DFT results

| compound | symmetry | system | theory | result |
|---|---|---|---|---|
| tetragonal Rb2SCl4 | I4/mmm | (211) surface | r²SCAN+rVV10 | surface energy per unit area 0.23 J/m² |
| monoclinic TaScLaNaO6 | Pc | - | r2SCAN | shear modulus 85 GPa; E-modulus 217 GPa |
| orthorhombic RuTc5Sb | Pbcm | nonmagnetic calculation | r2SCAN | theoretical density 10.55 g/cc; energy of cohesion 5.73 eV atom⁻¹; density of states at the Fermi energy 0.846 per eV per atom |
| monoclinic Ag6VBa | Pm | - | r2SCAN | mean atomic volume 21.1 A^3/atom |
| BeTa2O6 | P321 | - | r2SCAN | net magnetization 0.00 μ_B/atom |
| Er2NiAs2 | P63/mmc | - | r2SCAN | theoretical density 9.06 g/cc; ΔE vs. competing phases 30 meV/atom; density of states at the Fermi energy 0.21 per eV per atom |
| triclinic Be3Sb2P4 | P-1 | - | r²SCAN+rVV10 | ΔHf -0.24 eV atom⁻¹ |
| tetragonal FeCoNiCuO4 | P4/nmm | - | r²SCAN+U | largest atom-resolved magnetic moment 3.61 μB; net magnetization 0.00 T; magnitude of the spin polarization at the Fermi level 0.00 %; energy of the lowest non-ferromagnetic order relative to the ferromagnetic state -48 meV per magnetic atom |